First-principles data

When the reaction MoCl4* + H2 → MoHCl3* + HCl on amorphous Si3N4 (4.3 NH2 and 4.3 NH per nm²) with MoCl5 chemisorbed at a surface N-H site as N-MoCl4* after loss of HCl (1.16 nm² cell) is calculated with r2SCAN+rVV10 (remark: not checked against measurements; its edge-sharing tetrahedra may be unusually reactive; one patch of a glass that a learned potential made; the adsorbed by-product has given its proton to another atom; the precursor's own reaction is doubtful; the slab has a lower form), the reaction energy (from the separated reactants to the adsorbed products) is 0.50 eV and the desorption energy of the gaseous product is 0.44 eV. When cleavage of hydrogen from surface-bound CH2N, with HCN and H both staying adsorbed, on NbSi2(10-12) terminated by silicon is calculated with rev-vdW-DF2 (remark: not checked against measurements; the surface itself rearranges), the reaction energy (each species adsorbed separately) is 0.07 eV. When the reaction CH3C(CH2)CHC(CH2)(CH3)O* → dmpd* + O* on Ru(10-15) (dmpd: 2,4-dimethylpentadienyl) is calculated with rev-vdW-DF2 (remark: not checked against measurements), the reaction energy (each species adsorbed separately) is -1.84 eV. We ran RPBE//rev-vdW-DF2 on cleavage of iodine from surface-bound SiFI, with SiF and I both staying adsorbed, on TaSi2(10-12) terminated by silicon (remark: not checked against measurements; the surface itself rearranges) and found that its reaction energy (each species adsorbed separately) is -0.66 eV. We ran RPBE//r2SCAN+rVV10 on the reaction N-H* + N-GaMe2* → (N)2GaMe* + CH4 (later ligand exchange; following N-H* + GaMe3 → N-GaMe2* + CH4; the grafted Ga is bonded to one N and one NH2 of the surface) on GaN(10-10), with one NH2 on each top Ga and one H on each top N (0.99 nm² cell) (remark: not checked against measurements; other bonds change too) and found that its reaction energy (to the separated products) is 0.00 eV, its reaction energy (to the adsorbed products, before desorption) is 0.11 eV and its desorption energy of the gaseous product is -0.11 eV. We ran r2SCAN+rVV10 on the reaction Mo(CO)6 → Mo(CO)5* + CO on amorphous HfO2 with 6.7 OH per nm² (1.19 nm² cell) (remark: not checked against measurements; one patch of a glass that a learned potential made) and found that its reaction energy (from the separated reactants to the adsorbed products) is -0.31 eV, its reaction energy (from the separated reactants to the separated products) is 0.05 eV and its desorption energy of the gaseous product is 0.36 eV. We ran rev-vdW-DF2 on the reaction MoF* → Mo* + F* on Mo(110) (remark: this method puts whole depositions too far uphill) and found that its reaction energy (each species adsorbed separately) is 0.16 eV. When the etch step (*O)2SiF2 + Cl2(g) → (*O)SiClF2 + *OCl (Cl2 breaking the Si-O back bond) on α-quartz SiO2(0001) with 9.7 geminal silanols per nm² (1.44 nm² cell) is calculated with HSE06-D3(BJ)//r2SCAN+rVV10 with a CCSD(T) cluster correction (remark: not checked against measurements; a ligand bridges two atoms, which the equation doesn't show), the reaction energy (from the separated reactants to the product) is 2.39 eV. We ran r2SCAN+rVV10 on the etch step (*Si)2(*SiF)Si• + Br2(g) → (*Si)2(*SiF)SiBr + Br(g) (the dangling bond taking Br from Br2) on dimerized Si(100)-(2×1) with one terminal Si-F bond per dimer atom (1.18 nm² cell) (remark: not checked against measurements; other bonds change too; without the halogen atom's spin-orbit coupling) and found that its reaction energy (from the separated reactants to the separated products) is -1.38 eV and its reaction energy (from the separated reactants to the adsorbed products, before desorption) is -3.15 eV. We ran optB88-vdW//r2SCAN+rVV10 on the reaction N-H* + MoO2(acac)2 → N-MoO2(acac)* + Hacac (MoO2(acac)2 = bis(acetylacetonato)dioxomolybdenum) on AlN(0001) surface terminated by NH2 on three quarters of the top Al and by NH3 on the remaining quarter (1.00 nm² cell) (remark: not checked against measurements; the polar slab has an unscreened field) and found that its reaction energy (from the separated reactants to the separated products, with the surface annealed) is -0.05 eV. We ran optB88-vdW//rev-vdW-DF2 on the reaction Zr(N(CH3)2)* + H* → Zr* + HN(CH3)2* on Si-terminated ZrSi2(021) (axes c < a < b) (remark: this method puts whole depositions too far uphill) and found that its reaction energy (each species adsorbed separately) is 1.07 eV. We ran rev-vdW-DF2 on CH3CH2OH* dissociation to CH3CH2O* + H* at the (110) surface of tungsten (remark: not checked against measurements) and found that its reaction energy (each species adsorbed separately) is -1.52 eV. We ran r2SCAN+rVV10 on the reaction Ru(tmm)(CO)3 → Ru(CO)3* + tmm* (Ru(tmm)(CO)3 = tricarbonyl(trimethylenemethane)ruthenium) at a full inhibitor layer of bis(dimethylamino)dimethylsilane (bound by SiMe2(NMe2)2 → SiC4H12N* + C2H6N*; 1.3 per nm²), less one molecule per cell, on bare C54-TiSi2(001) (1.57 nm² cell) (remark: not checked against measurements; other bonds change too; the slab has a lower form) and found that its reaction energy (from the separated reactants to the adsorbed products) is -3.30 eV. When the conversion of adsorbed RhCl(CO)2 and adsorbed zinc into adsorbed Rh(CO)2 and adsorbed ZnCl on Rh(111) is calculated with rev-vdW-DF2 (remark: this method puts whole depositions too far uphill), the reaction energy (each species adsorbed separately) is 0.00 eV. When the reaction Si3H8* → SiH3SiHSiH3* + H* on Si-terminated MnP-type RhSi(011) (axes b < a < c) is calculated with rev-vdW-DF2 (remark: not checked against measurements; an adsorbate has partly split), the reaction energy (each species adsorbed separately) is -1.17 eV. We ran RPBE//rev-vdW-DF2 on the elementary step Ta(NH3)Cl5(ad) → TaCl5(ad) + NH3(ad) on ε-TaN(10-11) terminated by N atoms (remark: this method puts whole depositions too far uphill) and found that its reaction energy (each species adsorbed separately) is -0.94 eV.